Ni5Si3 (space group Pbam) | r²SCAN | formation energy: -0.46 eV atom⁻¹
Zn3Ni4Sc4Li3Sb7 (space group R3) | HSE | formation energy: -0.69 eV atom⁻¹
MgB2C2 (space group Cmce) | r²SCAN | formation energy: -0.23 eV atom⁻¹
LaSbTe (space group P4/nmm) | r²SCAN+rVV10 | formation energy: -1.49 eV atom⁻¹
CuS (space group P4/nmm) | r²SCAN | formation energy: -0.12 eV atom⁻¹; vs measured: CuS (P63/mmc): formation enthalpy -53.1 kJ/mol (298 K)
Bi9Te (space group R3m) | r²SCAN+rVV10 | formation energy: 0.01 eV atom⁻¹
Bi2Pb4Te (space group R-3m) | r²SCAN | formation energy: -0.12 eV atom⁻¹
InAlN2 (space group I-42d) | r²SCAN | formation energy: -0.83 eV atom⁻¹